DFT results

Q: What does one-shot HSE06 on r²SCAN+rVV10 orbitals and geometries give for a freestanding rutile-type TiO₂ (P42/mnm) nanosheet with (110) faces and a thickness of 6 cation layers (2x1 cell, bare film, Zr-doped at 1 Ti sites, cell area 38 Å², dopants at the surface cation sites) (remark: the same calculation in r2SCAN+rVV10 missed its lab check)?
A: The segregation energy from the film's middle (negative if favorable) is 0.100 eV per Zr.